Simulation summary

Crystal, Symmetry, System, Theory, Result
Al₂BP₂As, I4̄m2, -2.4% biaxial strain in the (001) plane, PET-OMat-S (machine-learned potential), energy relative to the unstrained structure 10.62 meV per atom; mean in-plane stress σ_∥ (positive = tensile) -3.990 GPa
Ba3HfZrTiO9, P3m1, -, MACE-MPA-0 (machine-learned potential), θ_D from the mean sound velocity 501.6 K
BaCdCu₂P₂, P3̄m1, -, mTASK, electronic DOS in a window of about ±0.2 eV centered on the Fermi energy 0.047 states/eV per atom
La2W4SiGe3C2, I4mm, -, r2SCAN, ΔE_f -0.4 eV per atom